Computed values

Formula, Space group, System, Theory, Remark, Result
Sn–O bond cleavage in Sn(OH)₃-OSn(OH)₃ (SnO₂ cluster model) by acetic acid in aqueous solution, -, "3 added explicit waters, c(etchant) = 1 mol/L, via initial addition of the new group to the metal", ωB97M-V/C-PCM//B3LYP-D4, "this method missed its lab check; includes the metal's uptake of water; the metal may hold too few waters; forms with a further bridge, which can be much lower, were left out", "Gibbs free energy of association of the separated reactants into the reactant complex at 25 °C -59.2 kJ mol⁻¹; relative Gibbs energy of TS1 (Sn-O formation, 25 °C, separated reactants taken as zero) -40.5 kJ mol⁻¹; ΔG of the intermediate vs. separated reactants (bond intact, new ligand other than H2O on the metal, 25 °C) -98.6 kJ mol⁻¹; Gibbs energy of the second transition state relative to the separated reactants (Sn-O forms and Sn-O breaks, 25 °C) -47.0 kJ/mol; Gibbs free energy of the product complex relative to the separated reactants at 25 °C -68.0 kJ mol⁻¹"
"initially bare TiN(100), then modified (N replaced by O: 8.4 per nm²)", -, "recoil ejection of Ti from the surface, kick along the outward normal to the Ti atom, which has 2 Ti-N and 3 Ti-O bonds to the surface and lies 0.36 Å below the highest atom, 0.71 nm² cell at 0 K", r²SCAN+rVV10 on r²SCAN geometries, not checked against measurements; the free atom's calculated spin isn't the real one's, energy cost of removing a neutral titanium atom with all atomic positions fixed 7.26 eV
an isolated pair of neutral Te and Re atoms, -, "lowest electronic state found, relative to the separate atoms", scalar-relativistic CCSD(T), "not checked against measurements; lacks spin-orbit coupling, which matters here", E_int at R = 1.8 Å 7.748 eV; E_int at R = 2 Å 1.184 eV; E_int at R = 2.2 Å -1.388 eV; E_int at R = 2.4 Å -2.189 eV
tetragonal polymorph of HfO₂ (P42/nmc) with titanium replacing 9.38% of the host cations, -, "fully relaxed, single Hf₂₉Ti₃O₆₄ SQS", r²SCAN+rVV10, "not checked against measurements; the tetragonal cell is distorted, and is tetragonal only on average; the cell is held, and may deform if free", mean optical dielectric constant 4.85
Hf substituting for one Rh atom 0.7 Å beneath the stepped Rh(211) surface, -, -, RPBE on rescaled rev-vdW-DF2 geometries, the same calculation in rev-vdW-DF2 missed its lab check on pure metals, "substitution energy E_sub (Hf on the Rh site, elemental solid reference states) -2.67 eV; energy of segregation from the corresponding site 4.5 Å deep to this site (negative if favorable) -0.47 eV"
Al(CH₃CH(CH₂)CH₃)(CH₂CHCH₂) adsorbate on RhAl(110) with mixed Al/Rh termination, -, -, rev-vdW-DF2, -, "d(Al_ads–Rh_surf), shortest 2.55 Å; shortest Al_ads–Al_surf distance 2.85 Å; d(C_ads–Rh_surf), shortest 2.28 Å; largest Al-C bond length inside the adsorbate 2.15 Å; longest C-C bond length in the adsorbate 1.54 Å"
MeOH adsorbed on bare monoclinic HfO2(001), -, "coverage 0.95 per nm², reacted: split into CH3O (on Hf) and H (on O), 1 O-H bond opened", ωB97M-V//r²SCAN+rVV10, "the surface is metastable, as it has a lower form; other products may be lower", adsorption energy of the reacted state relative to the gas-phase molecule (negative if exothermic) -2.82 eV
amorphous In-Zn-O with In:Zn = 1:3, -, "O atom (bonded to 1 In and 2 Zn; 3.26 Å from the defect) at an O vacancy (charge 0; the missing O was bonded to 1 In and 3 Zn; nearest metals Zn at 1.7 Å, Zn at 1.9 Å, In at 2.2 Å, Zn at 2.4 Å and Zn at 3.1 Å)", HSE06 on r²SCAN geometries, such values missed their lab check; a learned potential made the glass; it may ionize in a larger cell, ¹⁷O quadrupolar coupling constant C_Q 3.72 MHz
As in place of N at the 180° domain wall on (10-10) in wurtzite AlN, -, "the zigzag inversion boundary IDB*, charge 0, one defect per 185 Å² of wall", r²SCAN on r²SCAN+rVV10 geometries, not checked against measurements, energy difference between the two domains (absolute value) 0.000 eV
InAs (F-43m) with Sn on 3.7% of the In sites (6.6×10²⁰ cm⁻³), -, "periodic array of neutral dopants, at the undoped r2SCAN+rVV10 lattice", r²SCAN, "not checked against measurements; rough, as the carriers share unlike valleys", mean lattice strain Δa/a on cell relaxation 0.209 %; linear lattice dilation per unit dopant density 3.17 Å3; calculated change in Eg due only to the lattice strain from the dopants -0.034 eV
cubic indium oxide, -, "(N_O–N_O) defect complex, charge +1, spin 1/2, about C2 symmetry, nucleus: In with 5 O at 2.17 to 2.20 Å and 1 N at 2.28 Å, 2.28 Å from the atom with the most spin, mean of 2 alike", DD-PBE0 on HSE06 geometries, -, NQCC of ¹¹⁵In 120 MHz; spin density integrated over the atom's Voronoi cell 0.002 electrons
the reaction SiH2I2* → SiHI2* + H* on Co/Si-terminated CoSi(100), -, -, harmonic transition-state theory on r²SCAN+rVV10//rev-vdW-DF2, the same calculation in rev-vdW-DF2 missed its lab check on barriers; an adsorbate has partly split; it probably has a faster way to split; an earlier saddle may be higher; the slab's lower magnetic state isn't used, log10 k_fwd (s⁻¹) at 200 °C 5.3; log10 k_fwd (s⁻¹) at 300 °C 6.7; log10 k_fwd (s⁻¹) at 400 °C 7.6
Pt, Fm-3m, "cleavage through a sheet of Si on Pt sites in the (111) plane, 3.72 Si per nm² or 1 per 4 primitive cells of the plane, neutral cell, cut between atomic planes 2.27 Å apart", PBEsol on rescaled r²SCAN geometries, not checked against measurements, "W_sep(with Si) − W_sep(pure) per Si atom for rigid cleavage 0.19 eV; maximum traction under rigid separation (estimated at the r2SCAN peak-traction opening) 30.8 GPa; relative change in peak traction compared with the pure crystal, estimated at the r2SCAN peak opening 0.3 %"
clean Ir(111) surface, -, "C atom (in C6H18HfN3; bonded to 3 H and N; C-N 1.47 Å; one of 5 alike) of the adsorbed product of the step Hf(NMe2)4 → Hf(NMe2)3* + NMe2*, adsorption density 0.98 nm⁻²", r²SCAN ΔSCF on r²SCAN+rVV10 geometries, not checked against measurements; the product may have lower forms, "C 1s core-level shift relative to C bonded to 3 H and N in gas-phase Hf(NMe2)4 (adsorbate-free surface's work function added) -0.13 eV; initial-state C 1s binding-energy shift vs. C bound to 3 H and N in gas-phase TDMAH, after adding the adsorbate-free substrate's work function 2.21 eV; final-state (screening) part of the C 1s shift (relative to C bonded to 3 H and N in gaseous Hf(NMe2)4, after adding the adsorbate-free surface's work function) -2.34 eV"
"wz-GaN:Li,Ti with 4.17% Li and 8.33% Ti as percentages of all cation sites", -, "zero external stress, random alloy modelled by one Ga₄₂Ti₄Li₂N₄₈ SQS, no domain walls", r²SCAN, not checked against measurements, "e33 0.76 C/m2; e31 -0.36 C/m2; e15 -0.23 C/m2; effective piezoelectric stress coefficient e31,f of a clamped film -0.57 C/m2"
the gas-phase reaction Zr(MeCp)(NMe2)3 → Zr(MeCp)(NMe2)2 + NMe2, -, -, PBE0-D3(BJ), -, Zr-N internuclear distance to the outgoing ligand in the undissociated reactant 2.069 Å; summed Wiberg-Mayer bond order to the departing ligand 0.89; relaxed force constant (1/compliance constant) of the scissile bond 252 N/m; q_Bader(leaving ligand) in the reactant -0.61 e; vertical electronic dissociation energy (unrelaxed fragments) 370 kJ mol⁻¹
second transition state in the aqueous cleavage of the Zr-N bond of Zr(OH)3-NH2 (a cluster model of the oxidised surface of a nitride of Zr) by HF, -, "3 further explicit waters, etchant at 1 mol/L, a path on which the metal first binds the new group; at this point: Zr-N breaks", ωB97M-V/SMD//B3LYP-D4, -, Wiberg index of the scissile Zr–N bond to the leaving group 0.07; IAO charge on the central Zr atom 1.79 e; IAO partial charge of the leaving nitrogen atom -0.84 e
"potassium adatom on a single layer of InSe in vacuum, with no substrate", -, -, rev-vdW-DF2, -, equilibrium charge state at midgap 1 e
hydrogenated amorphous silicon carbide (SiC:H) with 42% H (modelled as Si40C44H60), -, "reaction Si-Si + HF → Si-F + H-Si of one molecule with one Si-Si bond, at one 2.21 Å bond picked as typical, with the attacked Si bonded to 1 H, 2 C and 1 Si, and the leaving Si to 3 C and 1 Si at angles of 88°, 100° and 115° to the bond", rev-vdW-DF2 on r²SCAN+rVV10 geometries, "barely checked against measurements; the glass is a bond-switching model; other bonds change too; probably about 0.2 eV too low, to judge by coupled cluster on molecules; the attacked bond doesn't fully break", TS energy (relative to the isolated molecule and bare glass) 1.58 eV; Ea (from the molecule's lowest state next to the bond) 1.92 eV
amorphous In-Ga-Zn oxide (In:Ga:Zn = 5:1:6), -, "O atom (bonded to 4 In at 2.13 to 2.23 Å), defect-free, quenched sample 1", LAK on r²SCAN geometries, such values missed their lab check; a learned potential made the glass, ¹⁷O quadrupolar coupling constant C_Q 2.06 MHz
BFBr → BBr + F (gas phase), -, -, r²SCAN-D4//ωB97X-D3(BJ), not checked against measurements, "bond strength (BDE, 0 K) 5.85 eV"
Al/Mo(111) adlayer system with atomic Al, -, surface cell area 1.2 nm², rev-vdW-DF2, at best metastable in rev-vdW-DF2, work function at a coverage of 17.5 per nm² 4.73 eV; average Bader charge per adsorbate at a coverage of 17.5 nm⁻² 0.30 e
gaseous SOBr, -, name: bromooxosulfur, ωB97M-V without VV10//ωB97X-D3(BJ), -, permanent dipole moment (PDM) 1.56 D
gaseous ZrCl4(py)⁻, -, "doublet, anion of: tetrachloro(pyridine)zirconium", ωB97X-D3(BJ), -, zero-point energy EZP 2.538 eV